First-principles data

At the transition-state theory on optB88-vdW//r2SCAN+rVV10 (no better than guessing on published processes) level, the initial uptake of MoCl5 after the inhibitor bis(dimethylamino)dimethylsilane (100 Pa; a layer with a one-molecule gap in each cell wherever it stays) on bare copper(111) versus amorphous SiO2, OH coverage 4.1 nm⁻² (precursor at 10 Pa) (remark: r2SCAN+rVV10 missed its lab check on sticking probabilities; first steps on ideal surfaces, not a film's selectivity; one patch of a glass that a learned potential made; the slab has a lower form; this approach missed its lab check on selectivity) shows a log10 of the uptake rate ratio of Cu(111) to SiO2 at 250 °C of 4.1.